| Crystal | System | Functional | Remark | Result |
|---|---|---|---|---|
| Ge(111) surface with each outermost Ge atom capped by one H atom | Si atom (in C3H9Si; bonded to 3 C, and to Ge of the surface) of the adsorbed product of the step Ge-H* + SiMe3(NMe2) → Ge-SiMe3* + HNMe2, coverage 0.80 per nm² | r2SCAN ΔSCF on r2SCAN+rVV10 geometries | not checked against measurements; the product may have lower forms | core-level Si 2p3/2 binding-energy shift (relative to Si bonded to N and 3 C in gaseous SiMe3(NMe2)) -1.30 eV; initial-state part of the Si 2p3/2 shift (relative to Si bonded to N and 3 C in gaseous SiMe3(NMe2)) 0.78 eV; final-state (screening) part of the Si 2p3/2 shift (relative to Si bonded to N and 3 C in gaseous SiMe3(NMe2)) -2.08 eV |
| hydroxylated monoclinic HfO2(-111), with 2.3 terminal OH and 2.3 bridging OH per nm² | Si atom (bonded to 2 H and 2 N, and to O of the surface) of intact adsorbed SiH2(NMe2)2, coverage 0.76 per nm² | r2SCAN ΔSCF on r2SCAN+rVV10 geometries | not checked against measurements; a bond of the surface opens | core-level Si 2p3/2 binding-energy shift (relative to Si bonded to 2 H and 2 N in gaseous SiH2(NMe2)2) -0.18 eV; initial-state part of the Si 2p3/2 shift (relative to Si bonded to 2 H and 2 N in gaseous SiH2(NMe2)2) 1.34 eV; final-state (screening) part of the Si 2p3/2 shift (relative to Si bonded to 2 H and 2 N in gaseous SiH2(NMe2)2) -1.52 eV |
| hydroxylated m-ZrO2(-111) at a bridging OH coverage of 4.5 nm⁻² | Si atom (bonded to 4 O, and to O of the surface) of intact adsorbed Si(OEt)4, coverage 0.75 per nm² | HSE06 ΔSCF on r2SCAN+rVV10 geometries | not checked against measurements; a bond of the surface opens | core-level Si 2p3/2 binding-energy shift (relative to Si bonded to 4 O in gaseous Si(OEt)4) 0.18 eV |
| α-cristobalite SiO2(101) surface with 2.4 OSi(CH3)3 and 2.4 OH groups per nm² | Si atom (in F2Si; bonded to 2 F, and to C and Si of the surface) of reacted SiF2 (turned into CH3F2Si (with CH3 from the slab, on Si)), coverage 0.61 per nm² | r2SCAN ΔSCF on r2SCAN+rVV10 geometries | not checked against measurements; one of several forms of this termination; other products may be lower | core-level Si 2p3/2 binding-energy shift (relative to Si bonded to 2 F in gaseous SiF2) -3.23 eV; initial-state part of the Si 2p3/2 shift (relative to Si bonded to 2 F in gaseous SiF2) -1.13 eV; final-state (screening) part of the Si 2p3/2 shift (relative to Si bonded to 2 F in gaseous SiF2) -2.10 eV |